DFT (LDA) predicts that a rutile TiO₂ supercell (12 formula units) containing 1 oxygen vacancy and 2 B substituting for Ti (lowest arrangement found, stress-free, space group P1, the ideal rutile cell's axes a ≤ b) (remark: not checked against measurements; the rutile cell is partly reconstructed; the rutile cell can't hold a distortion that may lower it) has a unit-cell edge length a of 4.487 Å, a lattice constant b of 4.631 Å, a length of lattice vector c of 2.877 Å, a V per formula unit of 29.89 Å³ and a largest deviation of α, β or γ from 90° of 0.5 °.